silver cadmium aluminum telluride (AgCd2AlTe4) (I-4), carriers: electrons | PBEsol, with HSE06's band energies | μe (best axis, full e–ph matrix elements): 1300 cm²/(V s) | μe ⊥ c (tetragonal, trigonal or hexagonal): 1300 cm²/(V s) | mobility of electrons parallel to the crystallographic c axis: 1200 cm²/(V s) | electron mobility weighted by the density-of-states effective mass to the power 3/2: 50 cm²/(V s) | electron transport relaxation time τe: 89 fs | absolute value of the Seebeck coefficient S at n = 10¹⁸ cm⁻³ (n-type, same model): 210 μV K⁻¹
ZnBeSe2 (I-42d) | hybrid DFT (HSE06) | computed lowest direct bandgap: 3.61 eV